Mn2Co13Be3Si2 (manganese cobalt beryllium silicide) (I4/mmm) (transition: Curie) was studied in PBE force theorem, Monte Carlo, where its Curie temperature T_C from force-theorem exchange parameters equals 974 K.